According to RPBE//r2SCAN+rVV10, the ligand transfer F* + B(CH3)3 → CH3* + BF(CH3)2, which hands CH3 to a top Si atom (originally bonded to 3 O and 1 F) on a-SiO2 surface, F surface density 4.1 nm⁻² (1.45 nm² cell) (remark: r2SCAN+rVV10 missed its lab check on barriers; one patch of a glass that a learned potential made; the surface is metastable, as it has a lower form) has an activation barrier (from the adsorbed state) of 1.78 eV, a transition-state energy (relative to the separated reactants) of 2.23 eV, a reverse barrier (from the adsorbed products) of 1.79 eV and an overall barrier (largest rise from any state to a later one, desorption included) of 2.23 eV.